Calculated properties

Formula	Symmetry	Functional	Remark	ΔH_mix relative to Al2SeSBr2 (P-1) and Al2TeSBr2 (P-1) [meV atom⁻¹]
Al4TeSeS2Br4	P1	LDA	doubtful: it includes the strain energy of another functional's geometry	3.996